First-principles data

cesium zinc sulfide (Cs₂Zn₃S₄) [Ibam]
functional: HSE
cell volume per atom: 26.2 Å³/atom

intermetallic Ag₄Cd₃Al [P4/mmm]
functional: r²SCAN
cell volume per atom: 18.1 Å³/atom